Q: What does r2SCAN meta-GGA give for InGaS$_3$ (space group P6$_1$, no. 169) (uniaxially strained by -4.5% along [0001])?
A: The hole conductivity effective mass (directional harmonic mean) is 1.588 m_0, the strain energy is 9.141 meV/atom and the applied uniaxial stress (σ > 0 for tension) is -2.693 GPa.